DFT results

When Cs4Hg3Zn3Ge2Se12 (C2) (temperature: 100) is calculated with r²SCAN, the phonon thermal conductivity κph in the direction where it is highest, from the Boltzmann equation with r2SCAN at 100 K is 0.71 W/m-K, the direction-averaged phonon thermal conductivity of the isotopically pure crystal at 100 K from the Boltzmann transport equation with r2SCAN is 0.58 W/m-K, the Γ_4ph/Γ_total of heat-carrying phonons at 100 K (r2SCAN, BTE) is 10.4 %, the Λ50 at 100 K (phonon BTE, r2SCAN) is 90.9 nm, the lattice thermal conductivity along the a axis at 100 K from the Boltzmann transport equation with r2SCAN is 0.71 W/m-K and the r2SCAN lattice thermal conductivity κL in the b direction at 100 K from the phonon Boltzmann equation is 0.59 W/m-K.
We ran r2SCAN+rVV10 on Sr4Dy4AgCu2AuTe6Se6 (#6) (temperature: 100) and found that its phonon thermal conductivity κph in the direction where it is highest, from the Boltzmann equation with r2SCAN at 100 K is 2.55 W/m-K, its direction-averaged phonon thermal conductivity of the isotopically pure crystal at 100 K from the Boltzmann transport equation with r2SCAN is 1.85 W/m-K, its Γ_4ph/Γ_total of heat-carrying phonons at 100 K (r2SCAN, BTE) is 6.5 %, its Λ50 at 100 K (phonon BTE, r2SCAN) is 26.2 nm, its lattice thermal conductivity along the a axis at 100 K from the Boltzmann transport equation with r2SCAN is 1.56 W/m-K and its r2SCAN lattice thermal conductivity κL in the b direction at 100 K from the phonon Boltzmann equation is 2.55 W/m-K.